PBE gives Au4Al7Ga (space group P-43m) a density of states within about 0.4 eV of the Fermi level of 0.324 states/eV per atom and an energy of mixing from AuGa2 and AuAl2 in the Fm-3m structure of 3.733 meV/atom.